Si(111), with one H on each top Si atom, then modified (added HCl: 1.7 per nm²), recoil ejection of H from the surface, kick along the outward normal to the H atom, which has 1 H-Si bond to the surface and is outermost, 1.15 nm² cell at 0 K by r2SCAN molecular dynamics (remark: this method missed its lab check on differences between elements' cohesive energies; from the kinematics of one elastic head-on hit from behind, so not a sputtering threshold) → min. He ion impact energy for threshold recoil 6.26 eV, min. Ne ion impact energy for threshold recoil 22.2 eV, min. Ar ion impact energy for threshold recoil 41.9 eV, min. Kr ion impact energy for threshold recoil 85.6 eV, min. Xe ion impact energy for threshold recoil 133 eV, electron energy at which the maximum energy transfer T_max equals the threshold recoil energy 1.85 keV